First-principles data

ilmenite ZnSnO3; HSE (remark: without LO-TO splitting); highest optical phonon frequency at Γ 646 cm⁻¹
MgHg2Zn2Se5 (I-4m2); DD-r2SCANH; calculated VBM–CBM gap 1.28 eV